According to r2SCAN+rVV10, an F atom (in F2N; bonded to N; one of 2 alike) of reacted NF3 (split into F2N (on Si) and F (on Si)) on H-capped Si(111) with H bonded 1:1 to the top-layer Si atoms (adsorption density 0.87 nm⁻²) (remark: other products may be lower) has a F–N bond length of 1.42 Å and a vertical position with respect to the top non-H surface atom prior to adsorption of 2.7 Å.

At the PBEsol at r2SCAN's lattice level, a defect pair of a vacancy on the Ga sublattice and the F interstitial (V_Ga–F_i) in wurtzite GaN (P63mc, No. 186) (Cs geometry, charge q = -2) shows a fluorine–nitrogen bond distance in the defect center of 1.455 Å.

According to r2SCAN+rVV10, an F atom (bonded to N; one of 3 alike) of intact adsorbed NF3 on clean AlN(10-10) (adsorption density 1.08 nm⁻²) (remark: at best metastable, as a reacted form is lower) has a F–N bond length of 1.36 Å and a vertical position with respect to the top non-H surface atom prior to adsorption of 2.4 Å.

According to r2SCAN+rVV10, an F atom (bonded to N of the surface) of reacted ClF3 (split into ClF2 (with no bond to the surface) and F (on N)) on β-Si3N4(0001) with 6.0 NH2 and 6.0 NH per nm² (coverage 0.67 per nm²) (remark: other products may be lower) has an adsorbate–substrate bond distance d(F–N) of 1.43 Å and a vertical position with respect to the top non-H surface atom prior to adsorption of 1.1 Å.

At the r2SCAN+rVV10 level, an F atom (bonded to N; one of 3 alike) of intact adsorbed NF3 on pristine rhodium (111) substrate (adsorption density 1.01 nm⁻²) (remark: at best metastable, as a reacted form is lower) shows a F–N bond length of 1.41 Å and a vertical position with respect to the top non-H surface atom prior to adsorption of 2.8 Å.

According to r2SCAN+rVV10, an F atom (in F2N; bonded to N; accepting an H bond from O) of reacted NF3 (split into F2N (on Ti) and F (on Ti)) on TiN(111), with a full layer of O in the places of the next N, and H on one O in three (coverage 1.08 per nm²) (remark: an idealized termination; other products may be lower) has a F–N bond length of 1.41 Å, a H···A hydrogen-bond length (accepted from O) of 1.75 Å and a vertical position with respect to the top non-H surface atom prior to adsorption of 2.6 Å.